HSE06 hybrid DFT predicts that ScGaAl2O6 in P-3m1 (on the lattice of ScInAl2O6) has a computed minimum direct band gap of 4.491 eV.